First-principles data

When AcMgIO₆ in P312 is calculated with DFT (r2SCAN), the absolute value of the nuclear quadrupole coupling constant of oxygen is 8.70 MHz and the highest NQR transition frequency for O is 2.61 MHz.